| compound | symmetry | theory | remark | energy relative to the composition-weighted average of AsP and SbP in their Cmc21 forms [meV atom⁻¹] |
|---|---|---|---|---|
| SbAsP₂ | #1 | revPBE+D3(BJ) | doubtful: it includes the strain energy of another functional's geometry | 16.68 |